Simulation summary

amorphous mixed oxide of indium, gallium and zinc in the atomic proportions 3:1:2, O atom (neighbours Ga at 1.81 Å (which has 4 O), Zn at 1.87 Å (4 O), In at 2.27 Å (6 O)), defect-free, quenched sample 3, rearranged to a lower form, 1 eV broadening, energy scale calibrated to ZnO's measured peak; r²SCAN with half a core hole (remark: such values missed their lab check; a learned potential made the glass); onset of the O K-edge absorption (where the cross-section reaches 0.25 Mb) 531.84 eV; centroid of the O K-edge absorption (over 528 to 548 eV) 539.10 eV; peak energy of the O K-edge absorption (1st of 3 peaks) 533.5 eV; peak energy of the O K-edge absorption (2nd of 3 peaks) 536.6 eV; peak energy of the O K-edge absorption (3rd of 3 peaks) 543.9 eV
rutile (TiO2), Sb substituting for Ti (Sb_{Ti}); r²SCAN; Bader charge of the Sb atom (defect charge +1) 3.15 e
surface reaction SiH3OC(CH3)(CHC(CH3)(O))(ads) → acac(ads) + SiH3(ads) on NiSi2(111) with Si termination, acac: acetylacetonate; optB88-vdW//rev-vdW-DF2 (remark: the same calculation in rev-vdW-DF2 missed its lab check); energy of the transition state relative to the gas-phase reactant -0.97 eV
elementary step IrH(CO)3* + H* → Ir(CO)3* + H2* on Al/Ir-terminated IrAl(110); optB88-vdW//rev-vdW-DF2 (remark: the same calculation in rev-vdW-DF2 missed its lab check; only an estimate, as no saddle converged); activation barrier from the separately adsorbed reactants 1.14 eV
3C-SiC (F-43m) with Al on 3.7% of the Si sites (1.8×10²¹ cm⁻³), periodic array of neutral dopants, at the undoped r2SCAN lattice, no spin-orbit coupling; HSE06 on r²SCAN geometries (remark: this method missed its lab check); calculated change in the band gap on doping (between the host-like band edges) -0.113 eV
TiAl3 (I4/mmm, No. 139), interstitial Al (Al_{i}), Al-Al dumbbell on Al's site, oriented about ⟨001⟩, D022 structure; r²SCAN + dilute-defect thermodynamics with r²SCAN vibrations (remark: not checked against measurements; uses lower magnetic states in which it wasn't relaxed); log10 of the equilibrium concentration per lattice site at 400 °C (stoichiometric crystal) -16.1; log10 of the equilibrium concentration per lattice site at 400 °C (0.2 at.% excess Al) -14.3; log10 of the equilibrium concentration per lattice site at 400 °C (0.2 at.% excess Ti) -17.9
clean (10-10) surface of AlN, C atom (bonded to 3 H and Ga, and to Al of the surface) of intact adsorbed GaMe3, coverage 1.08 per nm²; r²SCAN ΔSCF on r²SCAN+rVV10 geometries (remark: its lab check passed, but had no case like this; partly dissociated, with a bond stretched by over 18%; at best metastable, as a reacted form is lower); core-level C 1s binding energy (from the vacuum level of the adsorbate-free surface, calibrated to one measured line) 288.61 eV
reaction SiFN(CH3)2* → N(CH3)2* + SiF* on Ru/Si-terminated CsCl-type RuSi(110); optB88-vdW//rev-vdW-DF2 (remark: the same calculation in rev-vdW-DF2 missed its lab check); activation barrier from the adsorbed reactant 1.02 eV
θ-Al2O3 (C2/m, No. 12), Al vacancy (V_{Al}), charge +1, spin 1, on the Al site with 4 O at a mean 1.77 Å, about C1 symmetry, nucleus: O with 4 Al at 1.81 to 2.03 Å, 2.65 Å from the atom with the most spin; HSE06 (remark: the state is in doubt); principal ¹⁷O hyperfine value (smallest in size) -0.63 MHz; principal ¹⁷O hyperfine value (middle in size) -0.65 MHz; principal ¹⁷O hyperfine value (largest in size) -8.36 MHz; core-polarization part of the isotropic ¹⁷O hyperfine coupling 1.95 MHz
Se–Kr pair (neutral atoms, isolated), lowest electronic state found, head-on collision, by centre-of-mass energy; scalar-relativistic CCSD(T) (remark: not checked against measurements); distance of closest approach (at 1000 eV) 0.616 Å
slab model of the monoclinic ZrO2 (111) surface (P21/c, free-standing, 10 cation layers), bare; r²SCAN+rVV10 (remark: not checked against measurements); surface stress along the cell's 7.33 Å edge (positive if tensile) 4.51 N/m; surface stress perpendicular to the cell's 7.33 Å edge (positive if tensile) 1.88 N/m; magnitude of the shear surface stress along the cell's 7.33 Å edge 1.37 N/m
amorphous In-Ga-Zn oxide (In:Ga:Zn = 4:2:3), O atom (bonded to 3 In; 3.57 Å from the defect) at an O vacancy holding one H (charge -1; as H on metal; the missing O was bonded to 3 In and 1 Zn; nearest metals In at 1.9 Å, In at 2.2 Å, In at 2.2 Å, In at 2.4 Å and Zn at 2.9 Å); r²SCAN (remark: not checked against measurements; a learned potential made the glass; it may ionize in a larger cell; metals trap two of the electrons, and in HSE06 such forms are almost never as stable as charge +1; without the cell's charged background, about 0.2 eV higher per unit of positive charge; with the core hole its sign may differ); initial-state O 1s binding-energy shift (relative to its element's mean in the defect-free film) -0.61 eV; initial-state O 1s binding-energy shift (relative to the same atom without the defect) -0.44 eV
NiCl2(10-14) surface with one added formula unit of NiCl2, reaction Ni* + 2 Cl* + 2 CH4(g) → Ni(CH3)2(g) + 2 HCl(g) at the added Ni atom (originally bonded to 4 Cl), 1.44 nm² cell; r²SCAN+rVV10 (remark: this method missed its lab check on which materials etch; another spin state is close in energy); overall reaction energy per atom removed 5.12 eV
sinoite (Si2N2O), Si vacancy (V_{Si}), charge -1, spin 1/2, about C1 symmetry, nucleus: Si with 1 O at 1.63 Å and 3 N at 1.71 to 1.74 Å, 1.71 Å from the atom with the most spin, the lower in isotropic coupling's size of 2 such; HSE06 (remark: this charge is never the stable one; the isotropic part lacks core polarization); isotropic ²⁹Si hyperfine coupling a 30.9 MHz; axial ²⁹Si hyperfine coupling b (A∥ = a + 2b) -1.16 MHz
Si(110) surface with each topmost Si atom bonded to one H atom, etch step (*Si)(*SiH)2SiH + HF(g) + NH3(g) → (*Si)(*SiH)2SiF + H2(g) + NH3(g) (HF replacing H, with NH3 as the proton's relay), 1.25 nm² cell; HSE06-D3(BJ)//r²SCAN+rVV10 with a CCSD(T) cluster correction (remark: r2SCAN+rVV10 missed its lab check on barriers); activation barrier (from the adsorbed state) 1.14 eV; transition-state energy (relative to the separated reactants) 0.40 eV; reverse barrier (from the adsorbed products) 1.52 eV
Al (Fm-3m), cleavage through a sheet of S on Al sites in the (111) plane, 3.63 S per nm² or 1 per 4 primitive cells of the plane, neutral cell, cut between atomic planes 2.30 Å apart; PBEsol on rescaled r²SCAN geometries (remark: not checked against measurements); change in the rigid work of separation per S atom (from the pure crystal's) -0.86 eV; peak traction (in rigid separation, estimated at r2SCAN's peak opening) 9.43 GPa; relative change in the peak traction (from the pure crystal's, estimated at r2SCAN's peak opening) -22.4 %